Calculated properties

## m-HfO$_2$, defect pair of Si substituting for Hf and C substituting for O (SiHf–CO), charge -1, spin 1/2, on the O site with 4 Hf at a mean 2.20 Å, about C1 symmetry, nucleus: O with 3 Hf at 2.06 to 2.11 Å, 2.56 Å from the atom with the most spin
HSE results
remark: this charge is never the stable one
smallest-magnitude principal value of the ¹⁷O hyperfine tensor: -20.7 MHz
intermediate-magnitude principal value of the ¹⁷O hyperfine tensor: -21.0 MHz
largest-magnitude principal value of the ¹⁷O hyperfine tensor: -58.5 MHz
core-polarization contribution to the ¹⁷O isotropic hyperfine coupling constant: 10.1 MHz

## α-Al2O3 (space group R-3c), La on Al's site next to Zn on Al's site, charge 0, spin 1/2, about C1 symmetry, nucleus: O with 4 Al at 1.85 to 1.98 Å, 2.54 Å from the atom with the most spin
HSE results
smallest-magnitude principal value of the ¹⁷O hyperfine tensor: 0.88 MHz
intermediate-magnitude principal value of the ¹⁷O hyperfine tensor: 0.92 MHz
largest-magnitude principal value of the ¹⁷O hyperfine tensor: -16.5 MHz
core-polarization contribution to the ¹⁷O isotropic hyperfine coupling constant: 4.60 MHz